DFT results

the study of doping limits (r2SCAN+rVV10, against HSE06's band edges) run on HgCd2Te3 [Cc] finished: depth of the n-type pinning level below the bottom of the conduction band = -0.157 eV, p-type doping limit above the VBM = -0.24 eV
the study of doping limits (r2SCAN, against HSE06's band edges) run on Bi2W2O9 [Pbcn] finished: depth of the n-type pinning level below the bottom of the conduction band = 0.17 eV, p-type doping limit above the VBM = 1.46 eV